crystal; symmetry; case; functional; calculated direct band gap [eV]
SnO; -; sheet; PBEsol; 3.209
rhombohedral GaO6Sc3; R3, no. 146; -; revTPSS; 4.580